BiSbTe3, tellurium-site selenium (next to 2 Bi and 1 Sb) in a sheet, on 1 of 12 sublattice sites; DFT (PBEsol) (remark: doubtful); CBM depth below vacuum 4.37 eV
WMoSe4 (Pmmn), sheet, 1 layer; PBE+D3(BJ); CBM depth below vacuum 3.65 eV
Sn2SSe (11-20) surface (R-3m), thickness t = 4.1 Å; hybrid DFT (HSE06); CBM depth below vacuum 3.43 eV
MoSeTe (P63mc), sheet, 3 layers; HSE06@PBE (remark: doubtful: the step to a band edge, which was taken from another method's bands, may not hold here); CBM depth below vacuum 3.11 eV
YScN2 (P4/mmm), (110) surface, 14.2 Å film; hybrid DFT (HSE06); CBM depth below vacuum 2.71 eV
GaAl3P3As (R3m), (11-20) surface, 5.8 Å film; hybrid DFT (HSE06) (remark: doubtful: the step to a band edge, which was taken from another method's bands, may not hold here); CBM depth below vacuum 4.93 eV
BiSbSeTe2 (P2/m), 2D sheet, 2L; rev-vdW-DF2; CBM depth below vacuum 4.75 eV
TlAlBr4 (C2/m), 2D sheet, 2L; vdW-DF-cx; CBM depth below vacuum 3.80 eV
Ge4Te3Se, 2D sheet; PW91; CBM depth below vacuum 3.43 eV
GeZrO4 (100) surface (Cmmm), thickness t = 13.1 Å; DFT (PBEsol); CBM depth below vacuum 6.58 eV
Ga3AlAs4 (P3m1), (11-20) surface, 4.0 Å film; DFT (PBEsol); CBM depth below vacuum 3.79 eV
zirconium orthosilicate (110) surface (F-43m), thickness t = 11.7 Å; DFT (PBE); CBM depth below vacuum 4.54 eV
wolframite InTaO4 (P2/c), (001) surface, 7.8 Å film; HSE06@PBE; CBM depth below vacuum 3.51 eV
SiSn (100) surface (Pmm2), H-capped slab of thickness 14.7 Å; DFT (PBEsol); CBM depth below vacuum 3.68 eV
In2GaAl2Sb5 (Imm2), (100) surface, 4.5 Å film; DFT (PBEsol); CBM depth below vacuum 3.63 eV
aluminium arsenide, (110)-cut slab, ca. 14 Å thick; DFT (r2SCAN); CBM depth below vacuum 4.38 eV
B2NP (11-20) surface (R3m), thickness t = 5.8 Å; vdW-DF-cx; CBM depth below vacuum 4.25 eV
SnSiO4 (010) surface (Cmmm), thickness t = 12.9 Å; DFT (PBEsol); CBM depth below vacuum 5.82 eV
Pb2CdAs2 (100) surface (Cmc2_1), thickness t = 9.0 Å; DFT (PBE); CBM depth below vacuum 3.94 eV
boron nitride (Fmm2), 2D sheet, 3L; rev-vdW-DF2; CBM depth below vacuum 2.08 eV [measured: BN (cubic, F-43m): electron affinity = -0.3 eV]
MgBe3O4 (010) surface (Cm), thickness t = 7.1 Å; PBE0@PBE; CBM depth below vacuum 1.29 eV
Rb4PdPtC4 (010) surface (C2/m), thickness t = 5.3 Å; DFT (r2SCAN); CBM depth below vacuum 0.38 eV
cubic stannic oxide (001) surface (Pa-3), thickness t = 10.3 Å; DFT (PBE); CBM depth below vacuum 6.82 eV [measured: SnO2 (P42/mnm): electron affinity = 4.9 eV]
SnSi2Ge3 (P3m1), (11-20) surface, 4.1 Å film, hydrogen-capped; DFT (PBEsol); CBM depth below vacuum 3.01 eV
lithium aluminum disulfide (11-20) surface (P3m1), thickness t = 5.6 Å; HSE06@PBE; CBM depth below vacuum 3.09 eV
alpha-beryllia (10-10) surface, thickness t = 18.7 Å; PW91; CBM depth below vacuum 1.39 eV [measured: BeO (P63mc): electron affinity = 1.5 eV]
SnPt2S2Se4 (C2), 2D sheet, 1 ML; DFT (LDA); CBM depth below vacuum 4.56 eV
Al2AsSb (R3m), (11-20) surface, 12.7 Å film; hybrid DFT (HSE06); CBM depth below vacuum 4.03 eV
lead dibromide (P-3m1), 2D sheet, 3L; DFT (PBE); CBM depth below vacuum 4.27 eV
GaAlN2 (Pmn21), (100) surface, 7.9 Å film; DFT (PBE); CBM depth below vacuum 3.60 eV
LiBO2 (P21/c), (010) surface, 10.9 Å film; DFT (r2SCAN); CBM depth below vacuum 0.73 eV
Nb3N5 (Cmcm), (001) surface, 15.5 Å film; DFT (PBE); CBM depth below vacuum 3.82 eV